Simulation summary

compound & space group & functional & remark & mixing energy relative to MgTe and CaTe in the P63mc structure [meV per atom] \\
\hline
MgCa5Te6 & P31m, #157 & r2SCAN meta-GGA & doubtful: the cell and its end members may not have kept one structure & 28.50 \\